At the DFT-PBE level, Hf2RhPd2Si2 (space group Pbam) shows a rigidity modulus of 83.8 GPa and a tensile modulus of 217 GPa.
At the DFT-r2SCAN level, Hf3Ni2CuAl3 (space group P-62m) shows a rigidity modulus of 57 GPa and a tensile modulus of 151 GPa.